First-principles data

crystal, symmetry, theory, remark, enthalpy of mixing ΔH_mix from the R3m end members Cu3TaS3Te and Cu3TaSe3Te [meV/atom]
Cu3TaSe2STe, Cm, r2SCAN+D3(BJ), doubtful: it includes the strain energy of another functional's geometry, -0.520